DFT results

| Compound | Case | Functional | Remark | Zn 2p binding energy relative to the average for zinc in the defect-free film [eV] |
|---|---|---|---|---|
| amorphous phase of InGaZnO4 (3 K/ps quench) | Zn atom (neighbours O at 1.95, 1.97 and 2.03 Å; H at 1.61 Å; nearest metal Zn at 2.80 Å; 1.61 Å from the defect) at interstitial H (charge -1; as H on metal; nearest metals Zn at 1.6 Å, Zn at 1.9 Å, In at 2.5 Å, Zn at 2.7 Å and In at 2.8 Å) | HSE06 ΔSCF on r²SCAN geometries | not checked against measurements; a learned potential made the glass; usually not the lowest form at this charge; includes a lasting rearrangement of the glass; without the cell's charged background, about 0.2 eV higher per unit of positive charge | -0.12 |